VAlO4 (#119), +1% equibiaxial strain in (100), other strain components zero by PBEsol → hole effective mass (harmonic mean over directions) 1.979 mₑ
Li4TiO4 (Cmcm) by PBEsol (remark: doubtful) → hole effective mass (harmonic mean over directions) 2.333 mₑ